r2SCAN+rVV10 gives the band of the antisymmetric C-H stretch of CH2 bonded to two C (2 modes per cell) at the reacting site after the step O-H* + Ir(MeCp)(chd) → O-Ir(chd)* + MeCpH (chd = 1,3-cyclohexadiene) on α-cristobalite SiO2(101) with a single-silanol density of 4.9 nm⁻² (supercell cross-section 1.6 nm²) (remark: not checked against measurements; the product may have lower forms) an IR intensity per cell with the field normal to the surface of 5.9 km/mol.